DFT (r2SCAN) run on RbCdSbTe3 (space group Cmc21) finished: electronic contribution to the dielectric constant = 10.58
r2SCAN+rVV10 run on laitakarite (Bi4Se3) (space group R-3m) finished: volumetric mass density = 8.30 g/cc, signed distance to the hull of all other phases (positive above) = 5 meV atom⁻¹, cohesion energy = 2.92 eV per atom, density of states at the Fermi energy = 0.04 per eV per atom